[SevenNet-0 (machine-learned potential)] Ni2Pt2Co3Mn in P-4m2, tetragonal, at 12 GPa: volume = 11.5 Å³ per atom
[PBEsol] USbS in I4/mmm, tetragonal: volume = 22.0 Å³ per atom
[PBEsol] Hf2SnV2S10 in P-3m1 (remark: doubtful: it includes the strain energy of another functional's geometry): formation energy = -1.07 eV per atom
[HSE06+D3(BJ)] C4HAs5 in P21/c, monoclinic (remark: doubtful: it includes the strain energy of another functional's geometry): formation energy = 0.54 eV per atom